DFT results

Formula  Space group  Case  Method  Largest long-lived d-shell local moment in the paramagnetic state [Bohr magnetons]  Instantaneous d-shell moment (maximum over sites) [Bohr magnetons]
Fe3ZnAl4  P4/mmm, #123  neutral Zn antisite on the Fe site (site 2 of 3), 32-atom cell  PBEsol+DMFT  0.987  1.863
Sr6NbO8  I4/mmm  Cl substituting for O (6-fold site), 1 in 16  PBEsol+DMFT  1.118  1.671
Fe9Ge  C2/m, #12  (010) slab, 4.0 Å film  PBEsol+DMFT  2.563  2.777
Sc2VInN  P4/mmm, #123  neutral vacant In site, 30-atom cell  PBEsol+DMFT  1.859  2.483